Computed values

r2SCAN+rVV10 predicts that the reaction Nb-O + CH3OH → Nb-OCH3 + H-O of one molecule with one Nb-O bond in amorphous Nb2O5 network (product of attack on Nb with 6 O ligands, at one bond of length 2.05 Å selected for a low TS, leaving O attached to 2 Nb at 135° relative to the bond) (remark: a learned potential made the glass; the attacked bond doesn't fully break) has a distance between the attacked Nb and the leaving O of 2.25 Å, a d(Nb–O) between the attacked atom and the O from the molecule of 1.95 Å, a distance between the attacking molecule's oxygen and the transferring hydrogen of 2.23 Å and an O(leaving)–H(transferred) distance of 0.97 Å.